r²SCAN predicts that SrAg6In4 intermetallic [P-6] has a D(E_F) of 0.40 per eV per atom.

HSE gives lanthanum titanium sulfide (La6Ti3S14) [P3] a computed bandgap energy of 1.10 eV.

r2SCAN+rVV10 predicts that rubidium potassium silver bromide (RbK2AgBr5) [Cmc21] has a distance between the nearest silver and bromine atoms of 2.62 Å, a distance between the nearest potassium and bromine atoms of 3.24 Å and a distance between the nearest rubidium and bromine atoms of 3.36 Å.

r²SCAN gives the 193Ir nuclear gamma resonance (NGR) spectrum of Ti2IrAl intermetallic [F-43m] an Ir Mössbauer shift δ (w.r.t. Ir metal) of 0.73 mm/s and an iridium quadrupole splitting Δ of 0.00 mm/s.

r²SCAN gives titanium chromium aluminum carbide (Ti2Cr4Al3C3) [C2/c] a cell volume per atom of 12.0 Å³/atom.

r2SCAN+U predicts that LaFeO2(O2) [P-1] has an average electron effective mass of 4.30 mₑ.

r²SCAN gives Zr2MnGa intermetallic [P4/mmm] a zirconium electric field gradient (V_zz) of 1.28 ×10²¹ V/m², a zirconium electric field gradient (EFG) asymmetry parameter of 0.00, an absolute value of the nuclear quadrupole coupling constant of zirconium of 5.45 MHz, a highest nuclear quadrupole resonance frequency of zirconium of 1.64 MHz, a manganese electric field gradient (V_zz) of -1.30 ×10²¹ V/m² and a manganese electric field gradient (EFG) asymmetry parameter of 0.00.

r²SCAN predicts that Pd7Pt2Ga2 intermetallic [Imm2] has a DOS at E_F with SOC of 0.58 per eV per atom.

r2SCAN+rVV10 predicts that C20H20F6O4PS12 [P-1] has an imaginary part of the dielectric constant due to interband transitions at 0.5 eV of 0.02, an imaginary part of the dielectric constant due to interband transitions at 0.75 eV of 0.00, an imaginary part of the dielectric constant due to interband transitions at 1 eV of 0.00, an imaginary part of the dielectric constant due to interband transitions at 1.25 eV of 0.93, an imaginary part of the dielectric constant due to interband transitions at 1.5 eV of 0.60 and an imaginary part of the dielectric constant due to interband transitions at 2 eV of 0.15.

r2SCAN+U gives Pu2O5 [C2/c] a magnitude of the O spin magnetic moment with spin-orbit coupling of 0.11 Bohr magnetons.

r2SCAN shifted to the HSE06 gap predicts that potassium radium americium oxide (K3Ra2AmO6) [C2/m] has a computed optical absorption onset relative to E_g of 0.07 eV, a photon energy hν at the 10 per micron onset of direct absorption of 4.79 eV, an optical absorption coefficient for vertical transitions at a wavelength of 589 nm of 0.00 per μm and an ideal solar cell efficiency for a 0.5 μm thick absorber with direct absorption only of 7.4 %.

r²SCAN gives cesium lead fluoride (Cs2Pb3F8) [C2/m] a DOS effective mass m_d* of the conduction band of 0.74 mₑ, an effective density of states in the conduction band at room temperature of 1.6e+19 cm^-3, an energy offset of the second conduction band from the first of 1.47 eV, a valence-band hole effective mass of 3.9 mₑ, a hole DOS mass m_dh of 7.0 mₑ and a N_v at room temperature of 4.7e+20 cm^-3.